Calculated properties

Within r²SCAN, CaCoIn6 (P4/mmm) is found to have a net moment of 0.00 μB/atom. LaMg2Ag2 (I4/mmm) was studied in r²SCAN, where its resistivity times mean free path along worst axis equals 12.0 ×10⁻¹⁶ Ω m². C18H17NO4 (P21) was studied in r2SCAN+SOC, where its r2SCAN gap with the coupling equals 2.56 eV. CeAl2AmO6 (Imm2) was studied in r2SCAN+U, where its mean Bader charge (Ce) equals 2.17 e, its mean Bader charge (Al) equals 2.60 e, its mean Bader charge (Am) equals 2.04 e and its mean Bader charge (O) equals -1.57 e. Fe(SO4)2 (C2/m) was studied in r2SCAN+U+rVV10, where its plasma frequency equals 0.87 eV, its rms Fermi velocity equals 1.51 ×10⁵ m/s, its resistivity times mean free path equals 107 ×10⁻¹⁶ Ω m², its lowest plasma frequency equals 0.15 eV, its highest plasma frequency equals 1.23 eV and its resistivity times mean free path along best axis equals 54.4 ×10⁻¹⁶ Ω m². Within HSE, Sb6O7(SO4)2 (Ccc2) is found to have a computed band gap of 4.57 eV. Fe2VSe4 (Cm) was studied in r²SCAN, where its mean Bader basin volume (Fe) equals 11.1 Å³, its mean Bader basin volume (V) equals 10.6 Å³ and its mean Bader basin volume (Se) equals 25.5 Å³. KLiCdO2 (C2/m) was studied in r²SCAN, where its electrons per atom (filled shells, K 3p) equals 6.0, its band centre from the valence band top (filled shells, K 3p) equals -12.85 eV, its electrons per atom (filled shells, Cd 4d) equals 10, its band centre from the valence band top (filled shells, Cd 4d) equals -6.87 eV, its electrons per atom (filled shells, O 2p) equals 5.3 and its band centre from the valence band top (filled shells, O 2p) equals -1.37 eV. Within r2SCAN+rVV10, C24H18BrCo2KO8 (P-1) is found to have a nearest neighbours (K–O) of 2.75 Å. Within r²SCAN, K4Y3ScO8 (R-3m) is found to have a mean Bader charge (K) of 0.81 e, a mean Bader charge (Y) of 2.16 e, a mean Bader charge (Sc) of 2.07 e and a mean Bader charge (O) of -1.47 e. Within r2SCAN+SOC, PbGe(PO4)2 (C2/m) is found to have a valence spin splitting of 0.00 meV, a valence spin splitting coefficient α of 0.00 eV Å, a conduction spin splitting of 0.00 meV and a conduction spin splitting coefficient α of 0.00 eV Å. Within r²SCAN, Zr3Rh2PdZnAl2 (Amm2) is found to have a mean Bader basin volume (Zr) of 14.1 Å³, a mean Bader basin volume (Rh) of 25.0 Å³, a mean Bader basin volume (Pd) of 25.7 Å³, a mean Bader basin volume (Zn) of 15.6 Å³ and a mean Bader basin volume (Al) of 10.4 Å³.